a-SnO2-ZnO-In2O3 (31.9 mol% ZnO and 6.4 mol% In2O3, balance SnO2) was studied in r2SCAN with HSE06's shift (remark: a learned potential made the glass), where its index of refraction (n) for 633 nm light equals 2.087.
amorphous Ga94In6 oxide was studied in r2SCAN with HSE06's shift (remark: a learned potential made the glass), where its index of refraction (n) for 633 nm light equals 1.897.